formula & symmetry & case & theory & remark & result \\
\hline
garnet-type Ca$_3$Zn$_3$Te$_2$O$_{12}$ & - & Vac$_{O}$, in the growth regime where the defect forms most readily & r²SCAN with HSE06 band edges & further charges may be stable & formation energy in the +2 charge state with the Fermi level at the valence band maximum -2.69 eV; formation energy in the +1 charge state with the Fermi level at the valence band maximum -0.66 eV; formation energy in the 0 charge state with the Fermi level at the valence band maximum 1.59 eV \\
1T-SnSe$_2$ & P$\bar{3}$m1 & H$_{i}$ & r²SCAN+rVV10 with HSE06 band edges & - & (+1/0) CTL above the VBM 1.28 eV; (+1/0) CTL below the CBM 0.02 eV \\
alpha-quartz SiO2 & P3221 & C on O's site next to S on O's site & DFT-r2SCAN & - & (+1/0) CTL above the VBM 2.81 eV \\
PdAu$_2$F$_8$ & P2$_1$/c & (10$\bar{1}$) facet, outermost layer F, subsurface AuF$_2$ (out of AuF$_3$), F (out of AuF$_3$) and Pd & DFT-r2SCAN & - & E − E$_{VBM}$ of occupied surface states 0.32 eV; unoccupied surface-state depth (E$_c$ − E$_{ss}$) 0.36 eV; directionally averaged tensile surface stress 0.2 N/m \\
CaAl2O4 & P63 & (11-20) surface, ending in Ca6O6 over O, from the bulk band edges & DFT-r2SCAN & - & E$_{vac}$ − E$_{CBM}$ 0.66 eV \\
Sb$_2$S$_3$ & P2$_1$/m & (21$\bar{1}$) facet, outermost layer Sb$_2$S$_3$, subsurface Sb$_2$S$_3$, from the bulk band edges & r²SCAN+rVV10 & - & valence band maximum below the vacuum level 5.19 eV \\
PdGeO$_4$ & C2/m & Vac$_{Ge}$, chemical potentials set by the host's decomposition products & r²SCAN+rVV10 with HSE06 band edges & - & formation energy in the +2 charge state with the Fermi level at the valence band maximum 3.50 eV; formation energy in the +1 charge state with the Fermi level at the valence band maximum 3.72 eV; formation energy in the 0 charge state with the Fermi level at the valence band maximum 4.54 eV; formation energy in the -1 charge state with the Fermi level at the valence band maximum 6.40 eV; formation energy in the -2 charge state with the Fermi level at the valence band maximum 8.91 eV; formation energy in the -3 charge state with the Fermi level at the valence band maximum 11.91 eV \\
weberite-type La$_3$TaO$_7$ & - & (110) facet, outermost layer a half layer of O, subsurface O, from the bulk band edges & DFT-HSE06 & - & valence band maximum below the vacuum level 6.35 eV \\